{"formula": "amorphous SiO2 capped with amorphous HfO2", "case": "Hf atom (bonded to 5 O at 1.96 to 2.31 Å and 1 Hf at 3.63 Å; 2.1 Å from the defect's centre; 0.9 Å into the amorphous HfO2 from the interface) at an O vacancy (charge 0; 2.7 Å into the amorphous HfO2 from the interface) in a stack", "xc": "r2SCAN ΔSCF on HSE06 geometries", "remark": "atoms' shifts narrowly missed their lab check; one small model of the interface; the frozen core made Hf's shifts 21% too large in test molecules", "core-level Hf 4f binding-energy shift (relative to the mean line inside the amorphous HfO2 without the defect) [eV]": -0.79}
{"formula": "HfZrO4", "sg": "#7", "case": "Ta substituting for Hf, polar orthorhombic phase, Hf and Zr in alternate (001) planes, charge +1, atom: Hf with 7 O at 2.03 to 2.24 Å, 3.8 Å from the defect", "xc": "r2SCAN ΔSCF", "remark": "such values missed their lab check, which had only other elements; the frozen core may make Hf's shifts 10 to 20% too large", "core-level Hf 4f binding-energy shift (relative to the perfect crystal) [eV]": 0.19, "initial-state part of the Hf 4f shift (relative to the perfect crystal) [eV]": 0.19, "final-state (screening) part of the Hf 4f shift (relative to the perfect crystal) [eV]": 0.00}
{"formula": "m-HfO2", "case": "interstitial H atom, charge +1, atom: Hf with 7 O at 2.07 to 2.18 Å and 1 H at 2.35 Å, 2.3 Å from the defect", "xc": "PBEsol ΔSCF on r2SCAN geometries", "remark": "such values missed their lab check, which had only other elements; the frozen core may make Hf's shifts 10 to 20% too large", "core-level Hf 4f binding-energy shift (relative to the perfect crystal) [eV]": 0.35}